Compound & Symmetry & Case & Functional & Remark & Theoretical energy gap [eV] & expt. \\
\hline
PdCu2Sn4(10-11) & R-3m & 7.3 Å thick layer & rMS-RPBEl & - & 0.00 & - \\
HfCoGe(001) & Pnma & 14.2 Å thick layer & DFT (PBEsol) & - & 0.00 & - \\
Ti2CrIr & P4/mmm & - & HSE12s & - & 0.00 & - \\
FeCoNi & - & (001) film, about 11 Å thick (on the ordered crystal's own axes), with Cu for the outermost Fe & HISS & - & 0.00 & - \\
Sr2MgZn & R3m & (11-20) surface, 4.7 Å film & r2SCAN+SOC & - & 0.00 & - \\
Hf2PtS6 & C2/m & - & HSE06@PBE & - & 1.85 & - \\
Pb4TeSO10 & Cm & - & evGW0@r2SCAN & - & 4.17 & - \\
indium(III) telluride & P1 & two-dimensional crystal, 3-layer & HSE06+D3(BJ) & - & 0.42 & bulk In2Te3 (α, F-43m): band gap = 1.1 eV (298 K) \\
Ba2PdGa2 & - & thin film exposing the (001) face, ~11 Å thick, indexed on the ordered crystal's axes, outermost Ga replaced by Al & MVS & - & 0.00 & - \\
Mg2MnPd3 & P-3m1 & (10-10) surface, 11.4 Å film & DFT (PBEsol) & not the ground state & 0.00 & - \\
CoAg2Al2(11-20) & R3m & 8.4 Å thick layer & DFT (PBEsol) & - & 0.00 & - \\
ZrIn2 & I4_1/amd & - & r2SCAN+SOC & - & 0.00 & - \\
LaY3Hf4O14 & R-3m & - & LAK & - & 4.41 & - \\
Ba3Hf3As5P & Cm & - & DFT-LDA & - & 0.00 & - \\
CuNb2Se6 & C2/m & sheet, 1 layer & HSE06+D3(BJ) & - & 0.00 & - \\
Rb2Ba2AsSb & P4mm & - & evGW0@r2SCAN & - & 1.52 & - \\
Sc4Ag2CuAl(11-20) & R-3m & 9.5 Å thick layer & HISS & - & 0.00 & - \\
ErNiC2 & Amm2 & - & PBEsol+DMFT & 4f levels left out & 0.00 & - \\
Rb4Hg2O(010) & C2/m & 10.7 Å thick layer & DFT (PBEsol) & - & 0.00 & - \\
Ti3MoRh2 & P-3m1 & - & HSE06 hybrid DFT & - & 0.00 & - \\
BeAg2SnTe4 & I-4 & - & r2SCANh & - & 1.21 & - \\
La2GeS5(100) & Pbam & 11.6 Å thick layer & optB88-vdW & - & 0.00 & - \\
Mg4HfZr3Rh4Ga4 & P-43m & - & MS0 & - & 0.00 & - \\
LaRhPdP2 & P4/nmm & - & HSE06 hybrid DFT & - & 0.00 & - \\
NdFe2Si2 & I4/mmm & (101) surface, 7.3 Å film & PBEsol+U+SOC & - & 0.00 & - \\
Sc4Zr & I4/m & (110) surface, 5.1 Å film & HSE06 hybrid DFT & - & 0.00 & - \\
Ti2Se3 & R-3c & (10-11) surface, 5.2 Å film & r2SCAN meta-GGA & - & 0.24 & - \\
roquesite (copper indium sulfide) & - & - & HSE12 & - & 1.71 & band gap = 1.55 eV (bulk) \\
ZrSn2S6 & P-31m & two-dimensional crystal, 3-layer & GW (G0W0 from PBE) & - & 1.97 & - \\
hexagonal ZrO & P-62m & (10-10) surface, 7.6 Å film & HSE06 hybrid DFT & - & 0.00 & - \\
Sc5Co4Ga(110) & P4/mmm & 4.4 Å thick layer & HSE06 hybrid DFT & - & 0.00 & - \\
RhSbS & P2_13 & - & HSE06 hybrid DFT & - & 1.55 & - \\